Simulation summary

According to HSE12, AlB3As4 in #160 (under uniaxial strain of +1% in the [1-100] direction) has a computed smallest direct gap of 1.858 eV.
At the GGA-PBEsol level, In2Ir in #70 (under uniaxial strain of -0.75% in the [100] direction) shows a density of states within about 0.4 eV of the Fermi level of 0.529 states/eV per atom, an energy relative to the unstrained cell of 0.516 meV/atom and a uniaxial stress, positive in tension of -1.032 GPa.
According to HLE17, Hf2V2S5Se3 in #6 has a net moment of 0.19 μB/atom.
At the BEEF-vdW level, Nb2Ru3IrCo2 in Pmm2 (at 15 GPa) shows a density of states within about 0.2 eV of the Fermi level of 0.970 states/eV per atom.
At the PET-MAD-S 1.6 (machine-learned potential) level, TiSrH4 in #166 (P = 2 GPa) shows a volume of 10.4 Å³/atom.
At the DFT-LDA level, Rb2Ag2ZrSe4 in C222 shows a mean electron mass of 0.31 m_e.
According to GGA-PBEsol, Mg2Cd3Te5 in #160 (biaxial ε_∥ = +1.6%, (0001) plane) has a mean electron mass of 0.09 m_e.
At the r²SCAN level, CoAg3Sn4 in P-3m1 shows an energy of formation of 0.12 eV/atom.
At the MACE-MPA-0 (machine-learned potential) level, Sc2MgGeN4 in #121 (under uniaxial strain of -1% in the [100] direction) shows a volume of 13.5 Å³/atom.
According to HSE, CaAuGa6 in P4/mmm (at 20 GPa) has a density of states within about 0.2 eV of the Fermi level of 0.104 states/eV per atom.
At the r²SCAN level, palladium monotelluride in #225 (ε_biax = +1.5% in the (001) plane, all other strains zero) shows a density of states within about 0.2 eV of the Fermi level of 0.596 states/eV per atom, a mean Fermi velocity of 9.752 10⁵ m/s, an energy relative to the unstrained cell of 7.358 meV/atom and a mean in-plane stress, positive in tension of 3.475 GPa.
At the PBEsol+SOC level, CoFeBaO6 in #149 (P = 1.5 GPa) shows a largest spin moment on one atom of 2.028 μB and a largest orbital moment on one atom, in size of 0.017 μB.